DFT results

Calculations on TiTa2NbC4 (P4/mmm) with HSE yield a calculated band-gap energy of 0.00 eV.
With MACE-MPA-0 (machine-learned potential), we obtain for K2TaNbO6 (Imm2) a cell volume per atom of 13.4 Å³/atom.